DFT results

Crystal & Functional & Remark & Φ$_{Bn}$ [eV] & Φ$_{Bp}$ [eV] \\
\hline
hexagonal LaGa$_2$(10-12) contact on cubic Y$_3$Al$_5$O$_{12}$(100) & r2SCAN+rVV10 with HSE06 band edges & this method failed a lab check: a barrier's change between two metals on one substrate & 1.27 & 4.98 \\